HSE06 predicts that LuTa2Ru3 (P4/mmm) has a cell volume per atom of 16 A^3/atom.
HSE06 gives Ti4AlAg3 (I4/mmm) a cell volume per atom of 17 A^3/atom.